| compound | space group | system | functional | remark | result |
|---|---|---|---|---|---|
| corundum (Al2O3) | - | complex formed by N incorporated on the O sublattice and N incorporated on the O sublattice | HSE06 | N_O–N_O(+4) may not be converged; the host may rearrange around N_O–N_O(+3); the host may rearrange around N_O–N_O(+4) | charge-state transition level (+3/+4) referenced to the VBM 0.65 eV; charge-state transition level (+3/+4) under the CBM 7.45 eV |
| Sr3AlP3 | #64 | Si incorporated on the Al sublattice | DD-RSH-CAM | further charges may be stable | charge-state transition level (0/+1) referenced to the VBM 1.97 eV; charge-state transition level (0/+1) under the CBM 0.03 eV |